## cubic spinel CdIn2O4
LAK results
remark: doubtful: it includes the strain energy of another functional's geometry
ΔE_f: -1.9 eV per atom

## Al6 Cu1 Ti1 (P4/mmm)
PET-OMAD-S (machine-learned potential) results
ΔE_f: -0.2 eV per atom

## C3 Ta2 Ti1 (Immm)
WC results
ΔE_f: -0.9 eV per atom

## Ga4Br3Cl (Cm)
r2SCAN+D3(BJ) results
remark: doubtful: it relaxed to a cell whose proportions differ from the given one's by over 8%
ΔE_f: -0.8 eV per atom

## Nb1 Pd3 Zn2 (P4/mmm)
optB86b-vdW results
remark: doubtful: it includes the strain energy of another functional's geometry
ΔE_f: -0.5 eV per atom

## Si1 Zn2 (P-3m1)
r²SCAN results
ΔE_f: 0.3 eV per atom

## MgZn3Te4 (P3m1)
LDA results
ΔE_f: -0.5 eV per atom

## Bi1 O2 S1 Sc1 (P4mm)
SevenNet-l3i5 (machine-learned potential) results
ΔE_f: -2.0 eV per atom

## Br2 I2 K2 Mg1 (I4/mmm)
LDA results
ΔE_f: -1.8 eV per atom

## Rh1 Ru1 Zr2 (Fm-3m)
LDA results
remark: doubtful: it includes the strain energy of another functional's geometry
ΔE_f: -0.7 eV per atom

## Ag1 Nb2 Ta1 W4 (C2/m)
HSE results
remark: doubtful: it includes the strain energy of another functional's geometry
ΔE_f: 0.3 eV per atom

## B2 N1 P1 (I-42d)
SevenNet-l3i5 (machine-learned potential) results
ΔE_f: -0.3 eV per atom

## HfRuIrAl (F-43m)
LDA results
ΔE_f: -1.0 eV per atom

## Cr1 Hf2 N6 Ti1 Zr2 (C2)
rev-vdW-DF2 results
remark: not the ground state; doubtful: it includes the strain energy of another functional's geometry
ΔE_f: -1.7 eV per atom

## Mg2 Y1 Zn3 (P4/mmm)
optB88-vdW results
ΔE_f: -0.2 eV per atom

## Ga4BAs5 (R3m)
MACE-MPA-0 (machine-learned potential) results
ΔE_f: -0.2 eV per atom